Calculated properties

bare CoSi2(111), ending in a Si-Co-Si trilayer, reaction MoO2Cl2 → MoO2Cl* + Cl* at a full inhibitor layer of aniline (bound by aniline → C6H6N* + H*; 3.6 per nm²), 1.10 nm² cell | optB88-vdW//r2SCAN+rVV10 (remark: not checked against measurements; the inhibitors move aside, over an unknown barrier) | final-state energy with products adsorbed, relative to reactants at infinite separation: -1.59 eV